Cu2InGaO4 (space group P-3m1) by LDA -> CBM effective mass 0.46 m_e
cubic Ag$_2$LiScCl$_6$ (space group Fm-3m) by r2SCAN -> CBM effective mass 0.39 m_e
ScCsTl2F6 (space group I4/m), at p = 2 GPa by LAK -> CBM effective mass 0.51 m_e
MgSnC2N4 (space group C2/m) by PBE -> CBM effective mass 0.35 m_e